First-principles data

[r²SCAN] amorphous mixed oxide of indium, gallium and zinc in the atomic proportions 1:2:1, O atom (bonded to 1 In and 2 Ga; 3.83 Å from the defect) at an O vacancy (charge 0; the missing O was bonded to 2 Ga and 1 Zn; nearest metals Zn at 1.6 Å, Ga at 1.7 Å, Ga at 2.3 Å, Ga at 2.8 Å and Zn at 3.7 Å) (remark: not checked against measurements; a learned potential made the glass; with the core hole its sign may differ): initial-state O 1s binding-energy shift (relative to its element's mean in the defect-free film) = -0.23 eV, initial-state O 1s binding-energy shift (relative to the same atom without the defect) = 0.12 eV
[HSE06-D3(BJ)//r²SCAN+rVV10] GaAs(110), with one OH on each top Ga and one H on each top As, reaction O-H* + SiH3(NiPr2) → O-SiH3* + HNiPr2 (first ligand exchange), 1.35 nm² cell (remark: not checked against measurements): adsorption energy before reaction (negative if bound) = -0.71 eV, reaction energy (from the separated reactants to the separated products) = -0.87 eV, reaction energy (from the separated reactants to the adsorbed products, before desorption) = -1.39 eV, desorption energy of the gaseous product = 0.52 eV
[r²SCAN+rVV10] SiH2Cl2 adsorbed on bare Ru(10-10), coverage 1.09 per nm², reacted: split into SiH (on Ru), H (on Ru) and 2 × Cl (on Ru), 1 Si-H and 2 Si-Cl bonds opened (remark: this method missed its lab check; other products may be lower): reactive adsorption energy from the gas (negative if exothermic) = -4.97 eV
[r²SCAN] cubic zirconium(IV) carbide (ZrC) (Fm-3m), Cd substituting for C (Cd_C): Bader charge of Cd = -0.52 e, magnetic moment of Cd = 0 μB, relaxation volume = 17.5 Å³, shortest Cd-Zr distance = 2.62 Å, shortest Cd-C distance = 3.33 Å